Calculated properties

Compound & Case & Theory & Remark & all-O-site mean energy relative to the global minimum found, q = +1 [eV] & σE over all O sites, q = +1 [eV] \\
\hline
interstitial H in amorphous In-Sn oxide (In:Sn = 9:1) & 153-atom sample no. 6 & DFT (r2SCAN) & a learned potential made the glass; not checked against measurements & 1.10 & 0.37 \\